When the reaction [C6H14Si]H* + RuO4 → [C6H14Si]ORuO2(OH)* at a full inhibitor layer of butyl(dimethylamino)dimethylsilane (bound by SiMe2(nBu)(NMe2) + H* → SiC6H15* + C2H7N; 0.7 per nm²) on methylated amorphous SiO₂ with 2.8 Si-CH₃/nm² and 1.4 OH/nm² (model of SiOCH) (cell footprint 1.45 nm², gas pressure set to 10 Pa) is calculated with transition-state theory on HSE06-D3(BJ)//r2SCAN+rVV10 (remark: not checked against measurements; its electronic state is in doubt; one patch of a glass that a learned potential made; the slab may have a lower form; with estimated vibrations), the log10 of the site-normalised net rate (s⁻¹) at 150 °C, parallel reactions not considered is -4.4, the log10 of the site-normalised net rate (s⁻¹) at 250 °C, parallel reactions not considered is -3.3 and the log10 of the site-normalised net rate (s⁻¹) at 350 °C, parallel reactions not considered is -2.6.